First-principles data

r²SCAN with HSE06 band edges predicts that N on O's site in Ca2SnO4 (space group Pbam) (site 4g at 0.23 0.05 0) has a no-phonon line energy for hole trapping by the defect in charge state -1 of 2.53 eV, a relaxation energy E_rel (hole capture, initial charge -1) of 0.99 eV, a mean energy of the phonons coupled to hole capture by a centre of charge -1 of 52 meV, a lower bound on the Huang–Rhys factor S for hole capture in charge state -1 of 18.9, a classical barrier ΔE_b for non-radiative hole capture in the -1 charge state of 0.59 eV and a free-to-bound emission peak (radiative hole capture, initial q = -1) of 1.53 eV.
r²SCAN with HSE06 band edges gives nitrogen substituting for oxygen (N_O) in double perovskite La2ZnPtO6 (reduced coordinates (0.26, 0.7, 0.05), position 4e) a zero-phonon transition energy for electron capture by the q = 0 defect of 1.71 eV, a relaxation energy for electron capture in charge state 0 of 0.67 eV, a mean phonon energy of the q → q − 1 electron-capture transition with q = 0 of 51 meV, a lower bound on the Huang–Rhys factor S for electron capture in charge state 0 of 13.1, a classical NMP barrier (e⁻ capture, initial charge state 0) of 0.40 eV and a PL peak position for radiative electron capture by the 0 charge state of 1.03 eV.
r²SCAN with HSE06 band edges gives Cr on Zn's site in clinopyroxene ZnSiO3 (space group C2/c) (site 4e at 0 0.77 0.25) a no-phonon line energy for hole trapping by the defect in charge state 0 of 3.36 eV, a relaxation energy E_rel (hole capture, initial charge 0) of 1.26 eV, a mean energy of the phonons coupled to hole capture by a centre of charge 0 of 67 meV, a lower bound on the Huang–Rhys factor S for hole capture in charge state 0 of 18.8, a classical barrier ΔE_b for non-radiative hole capture in the 0 charge state of 0.88 eV and a free-to-bound emission peak (radiative hole capture, initial q = 0) of 2.10 eV.
r²SCAN with HSE06 band edges gives antisite phosphorus on the gallium sublattice (P_Ga) in zinc blende gallium phosphide a no-phonon line energy for hole trapping by the defect in charge state 0 of 1.29 eV, a relaxation energy E_rel (hole capture, initial charge 0) of 0.26 eV, a mean energy of the phonons coupled to hole capture by a centre of charge 0 of 34 meV, a lower bound on the Huang–Rhys factor S for hole capture in charge state 0 of 7.8, a classical barrier ΔE_b for non-radiative hole capture in the 0 charge state of 1.00 eV and a free-to-bound emission peak (radiative hole capture, initial q = 0) of 1.03 eV.